First-principles data

MEAM (force field) gives Fe7Co (P-6m2) a minimum optical phonon frequency ω_min at the Γ point (imaginary modes negative) of 46.36 cm^-1. DFT (PBE) predicts that Be (P63/mmc) (+1.6% biaxial strain in the (0001) plane) (remark: doubtful) has a minimum optical phonon frequency ω_min at the Γ point (imaginary modes negative) of 490.1 cm^-1. DFT (PBEsol) predicts that LiPbBi (No. 216) has a minimum optical phonon frequency ω_min at the Γ point (imaginary modes negative) of 93.27 cm^-1. DFT (PBEsol) predicts that ordered In0.5Al0.5N (No. 160) (at 1.5 GPa) has a minimum optical phonon frequency ω_min at the Γ point (imaginary modes negative) of 138.0 cm^-1. MACE-MPA-0 (machine-learned potential) predicts that Pb3Hf2TiO9 (No. 123) has a minimum optical phonon frequency ω_min at the Γ point (imaginary modes negative) of -210.6 cm^-1. r2SCAN+D3(BJ) predicts that ordered HgCl0.5I0.5 (No. 107) (+2% uniaxial strain along [110]) has a minimum optical phonon frequency ω_min at the Γ point (imaginary modes negative) of 31.91 cm^-1. PET-OMat-S (machine-learned potential) gives MgSnSeTe (No. 160) a minimum optical phonon frequency ω_min at the Γ point (imaginary modes negative) of 65.68 cm^-1. DFT (PBEsol) predicts that TaW (Cmmm) (-2.4% biaxial strain in the (100) plane) has a minimum optical phonon frequency ω_min at the Γ point (imaginary modes negative) of 147.2 cm^-1. EAM (force field) predicts that TaNi2 (I4/mmm) (at 5 GPa) (remark: doubtful: it relaxed to a cell whose proportions differ from the given one's by over 8%) has a minimum optical phonon frequency ω_min at the Γ point (imaginary modes negative) of 179.7 cm^-1. GFN1-xTB (tight binding) gives Ga5AlP5Sb (No. 156) a minimum optical phonon frequency ω_min at the Γ point (imaginary modes negative) of 29.45 cm^-1. PET-OMat-S+D3(BJ) (machine-learned potential) predicts that hexagonal lanthanum oxide (-2.4% biaxial strain in the (0001) plane, other dimensions held) has a minimum optical phonon frequency ω_min at the Γ point (imaginary modes negative) of 106.6 cm^-1. SevenNet-l3i5 (machine-learned potential) gives KLaZr2O6 (No. 38) a minimum optical phonon frequency ω_min at the Γ point (imaginary modes negative) of -35.07 cm^-1.